First-principles data

formula & symmetry & system & functional & remark & result \\
\hline
the reaction Co(CO)4* → Co(CO)3* + CO* on Co/Si-terminated CoSi(100) precovered with 5.1 CH3 per nm² & - & 1.17 nm² cell & r2SCAN+rVV10//rev-vdW-DF2 & the same calculation in rev-vdW-DF2 missed its lab check on clean surfaces' barriers; the barrier may be too low, as DFT didn't follow the whole path; no saddle was found on the path; the slab's lower magnetic state isn't used; the top lies below the separated reactants or products & maximum energy along the proposed reaction path, relative to the gas-phase reactant -2.19 eV \\
amorphous multicomponent oxide with In, Ga and Zn cations in a mole ratio of 5:1:6 & - & Zn atom (bonded to 4 O at 1.88 to 2.02 Å), defect-free, melt-quenched sample 6 & HSE06 on r2SCAN geometries & such values missed their lab check; a learned potential made the glass & C_Q(⁶⁷Zn) 24.8 MHz \\
cassiterite (SnO2) & - & Sn-site Al (Al_Sn), neutral charge state, 1 unpaired electron, defect concentration 1 × 10²⁰ cm⁻³ & HSE06 (partly with r2SCAN force constants) + T-matrix and Boltzmann transport & the same calculation in r2SCAN missed its lab check; leaves out scattering by the defect's spin or reorientation & average inverse relaxation time for phonon-defect scattering at 1.5 THz 3.3 ns⁻¹; average inverse relaxation time for phonon-defect scattering at 2 THz 11 ns⁻¹; average inverse relaxation time for phonon-defect scattering at 3 THz 52 ns⁻¹; average inverse relaxation time for phonon-defect scattering at 4 THz 70 ns⁻¹; average inverse relaxation time for phonon-defect scattering at 6 THz 86 ns⁻¹; average inverse relaxation time for phonon-defect scattering at 8 THz 99 ns⁻¹ \\
TiC & Fm-3m, cubic & interstitial Fe (Fe_i) diffusion & r2SCAN & - & net atomic charge of Fe from Bader analysis, lowest-energy state 0.46 e; magnetic moment of the iron atom in the minimum-energy configuration 1.69 Bohr magnetons; defect-induced volume change upon relaxation, lowest-energy state 18.2 Å^3; nearest iron-carbon separation in the lowest-energy state 1.88 Å; nearest iron-titanium separation in the lowest-energy state 2.21 Å \\
gaseous MgCp(NEt2) & - & name: (cyclopentadienyl)(diethylamido)magnesium & G0W0@ωB97X-D3(BJ)//ωB97X-D3(BJ) & not checked against measurements & ionisation energy of occupied level 8, counted from the highest, degenerate levels grouped 13.1 eV; ionisation energy of occupied level 9, counted from the highest, degenerate levels grouped 13.7 eV; ionisation energy of occupied level 10, counted from the highest, degenerate levels grouped 13.8 eV; ionisation energy of occupied level 11, counted from the highest, degenerate levels grouped 14.1 eV; ionisation energy of occupied level 12, counted from the highest, degenerate levels grouped 15.0 eV; ionisation energy of occupied level 13, counted from the highest, degenerate levels grouped 15.5 eV \\
amorphous In-Zn oxide (In:Zn = 5:1) & - & O atom (bonded to 4 In at 2.11 to 2.49 Å) (the higher in coupling of 2 such), defect-free, quenched sample 5 & HSE06 on r2SCAN geometries & such values missed their lab check; a learned potential made the glass & ¹⁷O quadrupole coupling constant (C_Q) 3.10 MHz \\
bare θ-TaN(0001), ending in Ta & - & ordered monolayer of the phosphonic acid C6H7O3P (R-PO(OH)2 → RPO3H* + ½ H2, R = phenyl) & rev-vdW-DF2 & not checked against measurements; the uncoated surface has a lower, rebuilt form; a small difference, which magnifies errors; at one density or more, not every molecule is bonded to the surface; at one density or more, a ring has leant over, and binds through its carbons; at one density or more, a proton has passed between the heads, so the equation gives their average form; at one density or more, a packing that reacted further is lower, so the layer may not last & reaction energy per additional molecule as coverage goes from 3.36 to 3.84 nm⁻² (negative if favourable) -7.4 eV \\
ZrO2:Ba (6.25 cat%) in the monoclinic P21/c phase with compensating V_O on 3.12% of sites & - & coherent with the (001) plane of the polar phase at -2% biaxial strain, in its own most stable orientation, one SQS supercell (Zr30Ba2O62) & r2SCAN+rVV10 & - & mean bond length at Ba sites 2.572 Å \\
amorphous In-Ga-Zn oxide (In:Ga:Zn = 1:1:2) & - & O atom (bonded to 2 In, 1 Ga and 1 Zn at 1.86 to 2.44 Å), defect-free, quenched sample 7 & HSE06 on r2SCAN geometries & such values missed their lab check; a learned potential made the glass; the sign means little, as η is near 1 & ¹⁷O quadrupole coupling constant (C_Q) 2.78 MHz \\
interstitial O near the interface of amorphous Al2O3 on amorphous InGa3Zn2O8 & - & 0.2 Å into the amorphous InGa3Zn2O8 from interface 1, bonded to 1 O at charge +2, bonded to 2 Ga + 2 Zn at charge -2 & HSE06 & one site in one model; a metastable level; the glass itself may hold the carrier; the defect moves or rebonds away from this site; its depth differs with its charge; this method missed its lab check; includes rebonding & ΔQ = (Σ m_i ΔR_i²)^½ between charge states 0 and -1 21.7 amu^½ Å \\
fluorinated monoclinic HfO2(-111), with 18.3 F per nm², then modified (O replaced by 2 F: 2.3 per nm²) & - & recoil ejection of HfF4 from the surface, recoil of 10.42 eV along the outward normal given to the entire HfF4 group with the ligands it shares with neighbours, 3 Hf–F and 2 F–Hf surface bonds, Hf 1.52 Å beneath the top atom, cell area 1.31 nm², 0 K, one trajectory & r2SCAN molecular dynamics & may be off, as the trajectory didn't conserve energy well & max. displacement in the slab as the HfF4 group gets clear 2.39 Å \\
diffusion of the Si self-interstitial along the Σ5 (310)[001] symmetric tilt grain boundary in fluorite CoSi2 & - & - & r2SCAN & not checked against measurements; the defect's lowest form includes an antisite, and might come apart; may depend on the cell's width & E_m along [1-30] 2.62 eV \\